* PdCa4O6 [R-3c]: PBEsol unit cell dimension a 9.235 Å, lattice parameter c 11.15 Å, ρ 4.390 g/cm³, nearest-neighbor distance averaged over all atoms 2.148 Å
* In4S2Se3Te [Pm]: r²SCAN+D3(BJ) average volume per atom 27 Å³/atom